Calculations on Pt6AuZn in P4/mmm with r2SCAN meta-GGA yield a mean Bader charge (Pt) of -0.15 e, a mean Bader charge (Au) of 0.06 e and a mean Bader charge (Zn) of 0.83 e.
Calculations on Ba7AgAu4 in Cm with r2SCAN meta-GGA yield a mean Bader charge (Ba) of 1.11 e, a mean Bader charge (Ag) of -1.38 e and a mean Bader charge (Au) of -1.59 e.
With r2SCAN meta-GGA, we obtain for YRh$_2$B in P6$_2$22 a mean Bader charge (Y) of 1.77 e, a mean Bader charge (Rh) of -0.83 e and a mean Bader charge (B) of -0.10 e.
With r²SCAN+U, we obtain for h-TmMnO$_3$ a mean Bader charge (Tm) of 2.21 e, a mean Bader charge (Mn) of 1.79 e and a mean Bader charge (O) of -1.34 e.